Simulation summary

| crystal | space group | system | functional | remark | result |
|---|---|---|---|---|---|
| (111)-oriented BaTiO3/CaTiO3 perovskite superlattice | - | 3 + 1 cation monolayers per repeat, unstressed cell, P1, pseudocubic axes (a ≤ b ≤ c), single domain, 0 K, clamped (fixed strain) | DFT-LDA | the same calculation in r2SCAN+rVV10 missed its lab check; the cell is polar, so this may be a frozen ferroelectric's response | smallest principal value of the zero-frequency dielectric tensor 31.8; middle principal value of the diagonalised static permittivity tensor 159; largest eigenvalue of the static dielectric tensor 232 |
| bare In0.5Ga0.5As (110) substrate | - | F atom (bonded to Ga of the surface) of reacted ClF3 (split into Cl (on As and In), F (on Ga), F (on In) and F (on Ga and In)), adsorbate coverage of 0.69 per nm² | r2SCAN+rVV10 | the alloy is an ordered stand-in; other products may be lower | F(adsorbate)-Ga(surface) bond distance 1.79 angstrom; perpendicular height above the outermost heavy atom of the adsorbate-free substrate 0.4 angstrom |
| amorphous phase of In-Ga-Zn-O with 1:4:1 cation stoichiometry | - | O atom (bonded to 1 In, 1 Ga and 1 Zn; 2.98 Å from the defect) at interstitial H (charge -1; as H on metal; nearest metals Ga at 1.5 Å, Ga at 2.6 Å, Ga at 2.6 Å, In at 2.9 Å and Zn at 3.2 Å) | r²SCAN | not checked against measurements; a learned potential made the glass; usually not the lowest form at this charge; includes a lasting rearrangement of the glass; without the cell's charged background, about 0.2 eV higher per unit of positive charge; with the core hole its sign may differ | O 1s binding energy shift without final-state effects, relative to the O average in the defect-free film -0.29 eV; initial-state contribution to the O 1s binding energy shift, referenced to the same atom with no defect present -0.13 eV |
| HNMe2 adsorbed on bare α-Al2O3(1-102) | - | coverage 0.82 per nm², intact | r2SCAN+rVV10 | - | Bader charge on the adsorbate (net, positive for electron loss) -0.01 e; vacuum level shift upon adsorption -0.66 eV |
| A-La2O3 | - | defect pair of a nitrogen-on-oxygen substitution and a zirconium-on-lanthanum substitution, charge +1, spin 1/2, on the O site with 6 La at a mean 2.73 Å, about C1 symmetry, nucleus: La with 6 O at 2.36 to 2.76 Å and 1 N at 2.81 Å, 2.81 Å from the atom with the most spin | HSE | this charge is never the stable one; the isotropic part lacks core polarization | smallest-magnitude principal value of the HFC tensor A(¹³⁹La) 3.69 MHz; middle eigenvalue of the ¹³⁹La hyperfine interaction tensor (ordered by absolute value) 4.33 MHz; largest-magnitude principal value of the ¹³⁹La hyperfine tensor 46.0 MHz |
| wurtzite GaN | P63mc | Li on Ga's site next to O on N's site, charge +1, spin 1, about C1 symmetry, nucleus: N with 3 Ga at 1.90 to 1.92 Å and 1 Li at 1.94 Å, 3.35 Å from the atom with the most spin | r2SCAN on HSE06 geometries | - | ¹⁴N nuclear quadrupole coupling constant -1.11 MHz; N↑ − N↓ in the atom's Voronoi cell 0.133 electrons |
| Ga-Zn-O in the amorphous phase (Ga:Zn at. ratio 1:2) | - | Ga atom (neighbours O at 1.74, 1.76 and 1.79 Å; nearest metal Zn at 3.02 Å; 2.45 Å from the defect) at an O vacancy (charge +2; the missing O was bonded to 1 Ga and 2 Zn; nearest metals Zn at 2.4 Å, Ga at 2.4 Å, Zn at 3.0 Å, Zn at 3.2 Å and Zn at 3.5 Å) | LAK on r2SCAN geometries | such values missed their lab check; a learned potential made the glass | nuclear quadrupole coupling constant C_Q of ⁷¹Ga 66.9 MHz; asymmetry ηQ of the quadrupole coupling tensor 0.23 |
| a shorted capacitor of wurtzite Al0.75Y0.25N (0001) between C-ended TaC(111) electrodes | - | 8 cation planes thick, ordered alloy with zigzag chains of the rarer cation, rock-salt TaC strained to fit the film, abrupt single-domain model | PBEsol on r2SCAN+rVV10 geometries | the same calculation in r2SCAN+rVV10 missed its lab check; the electrode is strained by up to 6.2%; includes any change in the interface's bonding | change in electron Schottky barrier height on polarization reversal (P away from minus toward the electrode) -0.83 eV |